Simulation summary

BaCaRu3O10 (Cm, #8) was studied in GAM (remark: doubtful: it includes the strain energy of another functional's geometry), where its enthalpy of mixing ΔH_mix from the C2/m end members Ba2Ru3O10 and Ca2Ru3O10 equals -0.580 meV per atom.